[r²SCAN on r²SCAN+rVV10 geometries] amorphous SiO2 of low density, reaction Si-O + HF → Si-F + H-O of one molecule with one Si-O bond, at one 1.62 Å bond picked for a low transition state, with the attacked Si bonded to 4 O, and the leaving O to 2 Si at an angle of 129° to the bond (remark: the same calculation in r2SCAN+rVV10 missed its lab check on reaction energies; the glass is a bond-switching model; the attacked bond doesn't fully break): ΔE_rxn (vs. free molecule + empty glass, negative = favourable) = 0.03 eV
[HSE06 (relaxed in HSE06)] O_i in a-InGaZnO4 (quench rate 270 K/ps), at a site where it rests at charge 0 as a peroxide ion, with O bonded to Ga at 1.98 Å, Ga at 2.12 Å, and O bonded to In at 2.09 Å, In at 2.22 Å (remark: a learned potential made the glass; not checked against measurements, and a related check on crystals missed; one site in one model): (2-/0) charge transition level above the VBM = 1.12 eV